DFT results

Task: estimate the vdW-DF3-opt2 result for a neutral lead-on-tin antisite in a sheet of SnPbSe₂ (36-atom cell) (remark: doubtful).
Answer: valence band maximum below the vacuum level 5.94 eV